Within r²SCAN, Hf$_3$In$_3$Ir$_2$ (P-62m) is found to have a density of 13.32 g/cm³, a signed distance to the hull of all other phases (positive above) of -54 meV/atom, an E$_{coh}$ of 5.76 eV atom⁻¹ and an electronic DOS g(E$_F$) of 0.30 per eV per atom.

antiperovskite CdNNi$_3$ was studied in r²SCAN, where its density equals 9.04 g/cm³, its signed distance to the hull of all other phases (positive above) equals -88 meV/atom, its E$_{coh}$ equals 4.06 eV atom⁻¹ and its electronic DOS g(E$_F$) equals 0.50 per eV per atom.

Lu2BeSi (P21/m) was studied in r²SCAN, where its density equals 8.20 g/cm³, its signed distance to the hull of all other phases (positive above) equals 53 meV/atom, its E$_{coh}$ equals 4.79 eV atom⁻¹ and its electronic DOS g(E$_F$) equals 0.52 per eV per atom.

Within r²SCAN, MgP$_4$Si$_2$Zn (I-4) is found to have a density of 2.81 g/cm³, a signed distance to the hull of all other phases (positive above) of 16 meV/atom and an E$_{coh}$ of 3.71 eV atom⁻¹.

Within r²SCAN, Au$_4$MgPd$_4$ (I4/mmm) (no spin) is found to have a density of 14.17 g/cm³, an E$_{coh}$ of 3.84 eV atom⁻¹ and an electronic DOS g(E$_F$) of 0.324 per eV per atom.

ordered Ga$_{0.75}$Al$_{0.25}$Se (P6$_3$mc) was studied in r²SCAN+rVV10, where its density equals 4.65 g/cm³, its signed distance to the hull of all other phases (positive above) equals 17 meV/atom and its E$_{coh}$ equals 3.67 eV atom⁻¹.

Cu4O3 (I41/amd) was studied in r²SCAN+U+rVV10, where its density equals 6.10 g/cm³ and its signed distance to the hull of all other phases (positive above) equals 8 meV/atom. In experiments on it, the density is 6.04 g/cm³ (paramelaconite, tetragonal).

Within r²SCAN, ordered Hf$_{0.5}$Ti$_{1.5}$C (P-3m1) is found to have a density of 6.79 g/cm³, a signed distance to the hull of all other phases (positive above) of 67 meV/atom, an E$_{coh}$ of 6.63 eV atom⁻¹ and an electronic DOS g(E$_F$) of 0.65 per eV per atom.

Within r²SCAN, LuTa7O19 (P-6c2) is found to have a density of 8.75 g/cm³, a signed distance to the hull of all other phases (positive above) of 5 meV/atom and an E$_{coh}$ of 7.40 eV atom⁻¹.

O$_3$SrZn$_2$ (Immm) was studied in r²SCAN, where its density equals 5.99 g/cm³, its signed distance to the hull of all other phases (positive above) equals 33 meV/atom and its E$_{coh}$ equals 4.27 eV atom⁻¹.

Within r²SCAN+U, 9R-BaMnO$_3$ is found to have a density of 6.15 g/cm³ and a signed distance to the hull of all other phases (positive above) of -27 meV/atom. When BaMnO3 (β, hexagonal, P63/mmc) is measured, the density is 6.07 g/cm³ (pycnometry).

1T-S$_2$V was studied in r²SCAN+rVV10, where its density equals 3.62 g/cm³, its signed distance to the hull of all other phases (positive above) equals 27 meV/atom, its E$_{coh}$ equals 4.73 eV atom⁻¹ and its electronic DOS g(E$_F$) equals 0.15 per eV per atom.

Sr(OH)$_2$·H$_2$O (Pmc2$_1$) was studied in r²SCAN+rVV10, where its density equals 3.16 g/cm³, its signed distance to the hull of all other phases (positive above) equals -10 meV/atom and its E$_{coh}$ equals 4.16 eV atom⁻¹.

Within r²SCAN, Co$_{15}$Mn$_2$Th$_2$ (R-3m) is found to have a density of 9.66 g/cm³, a signed distance to the hull of all other phases (positive above) of 6 meV/atom, an E$_{coh}$ of 4.79 eV atom⁻¹ and an electronic DOS g(E$_F$) of 0.68 per eV per atom.

Mg3BN3 (P63/mmc) was studied in r²SCAN, where its density equals 2.41 g/cm³, its signed distance to the hull of all other phases (positive above) equals 16 meV/atom and its E$_{coh}$ equals 4.71 eV atom⁻¹. In the lab, it shows a density of 2.39 g/cm³ (hexagonal, Mg3BN3(I), low-pressure phase).

Within r²SCAN, C$_3$Nb$_2$Zr$_2$ (C2/m) is found to have a density of 6.95 g/cm³, a signed distance to the hull of all other phases (positive above) of -7 meV/atom, an E$_{coh}$ of 7.56 eV atom⁻¹ and an electronic DOS g(E$_F$) of 0.30 per eV per atom.

In$_2$N$_2$NbTi$_3$ (P3m1) was studied in GGA-PBEsol, where its density equals 7.17 g/cm³, its signed distance to the hull of all other phases (positive above) equals 17 meV/atom and its electronic DOS g(E$_F$) equals 0.58 per eV per atom.

Within r²SCAN, PS$_2$Th$_3$ (Immm) is found to have a density of 9.10 g/cm³, a signed distance to the hull of all other phases (positive above) of 1 meV/atom, an E$_{coh}$ of 6.48 eV atom⁻¹ and an electronic DOS g(E$_F$) of 0.59 per eV per atom.

CuPd$_6$Ti (P4/mmm) was studied in r²SCAN, where its density equals 10.75 g/cm³, its signed distance to the hull of all other phases (positive above) equals 19 meV/atom, its E$_{coh}$ equals 4.53 eV atom⁻¹ and its electronic DOS g(E$_F$) equals 0.77 per eV per atom.

Within r²SCAN, NiO$_4$V (C2/m) is found to have a density of 4.39 g/cm³, a signed distance to the hull of all other phases (positive above) of 60 meV/atom and an E$_{coh}$ of 5.30 eV atom⁻¹.

OsPS (P21/c) was studied in r²SCAN+rVV10, where its density equals 9.29 g/cm³, its signed distance to the hull of all other phases (positive above) equals 71 meV/atom and its E$_{coh}$ equals 5.65 eV atom⁻¹. As measured, OsPS (P21/c) has a density of 9.24 g/cm³ (arsenopyrite type, 298 K, X-ray density).

Within r²SCAN, Ir$_{12}$Si$_7$Y$_2$ (P-3) is found to have a density of 14.16 g/cm³, a signed distance to the hull of all other phases (positive above) of -20 meV/atom, an E$_{coh}$ of 6.93 eV atom⁻¹ and an electronic DOS g(E$_F$) of 0.23 per eV per atom.

Within r²SCAN, Ga$_4$La$_3$Ni$_4$ (I-43m) is found to have a density of 7.41 g/cm³, a signed distance to the hull of all other phases (positive above) of 23 meV/atom, an E$_{coh}$ of 4.37 eV atom⁻¹ and an electronic DOS g(E$_F$) of 0.57 per eV per atom.

Within r²SCAN, Al$_3$Fe$_4$Ti$_2$ (R-3m) (no spin) is found to have a density of 5.60 g/cm³, an E$_{coh}$ of 4.38 eV atom⁻¹ and an electronic DOS g(E$_F$) of 0.745 per eV per atom.